Computed values

2H-carborundum, wurtzite starting geometry / PET-OMAD-S+D3(BJ) (machine-learned potential) / total energy with respect to the P3m1 structure: 3.84 meV per atom
W-Ag compound W3Ag in P2/m, no. 10, +1% biaxial strain parallel to (010) / DFT (PBE) / average volume per atom: 16.6 Å³ per atom
ordered Sn0.375Ge0.625 in P-43m, no. 215 / DFT (PBEsol) / density of states within about 0.2 eV of the Fermi energy: 0.055 states/eV per atom
scacchite (manganese dichloride) / rev-vdW-DF2 (remark: not the ground state) / effective mass of electrons: 1.49 m_0
SnC7 (tin carbide) in P-43m, no. 215 / HSE06@PBE / calculated minimum direct energy gap: 2.443 eV
AlAsIn2Sb2 in P3m1, no. 156, +0.8% biaxial strain parallel to (0001) / DFT (PBEsol) (remark: doubtful) / density of states within about 0.2 eV of the Fermi energy: 0.046 states/eV per atom
rutile-type ruthenium oxide, +2.4% biaxial strain parallel to (001) / r2SCAN meta-GGA / (001) out-of-plane strain: -1.773 %
MnS3Sb in R-3, no. 148, -2.4% biaxial strain parallel to (0001) / rVV10 / magnetic moment: 0.00 μB per atom
Ge3Si4Sn5 in P3m1, no. 156, [1-100] axis strained uniaxially by -1.5% / DFT (PBEsol) (remark: doubtful) / E(ε) − E(0): 1.364 meV per atom
GeNiPtSi in Pm, no. 6 / PET-OMat-S (machine-learned potential) (remark: without LO-TO splitting) / highest optical phonon frequency at Γ: 379 cm⁻¹
ordered CrP0.5As0.5 in P-6m2, no. 187, under 1.5 GPa pressure / DFT (PBE) / unit-cell parameter a: 3.500 Å / unit-cell parameter c: 5.546 Å / density ρ: 5.923 g/cm³ / mean nearest-neighbour distance: 2.432 Å / minimum first-shell coordination distance d_min of As: 2.491 Å / d_max from As to its first coordination shell: 2.491 Å
Ga2AlP3 in P3m1, P3m1 order with 17% unlike pairs / HSE06@PBE / calculated band-gap energy: 2.18 eV